Computed values

Compound  Space group  System  Method  Atomic volume [Å^3/atom]
ordered In0.25Ga0.75P  No. 6  at 1.5 GPa  PBEsol  21.0
ZrMoSe3Te  P3m1  at 4 GPa  LDA  20.5
Mg2N2OSSc2  No. 139  -  HSE06  12.3
Al2N3P3Si2Sr2  No. 1  -  PET-OMAD-S (machine-learned potential)  16.7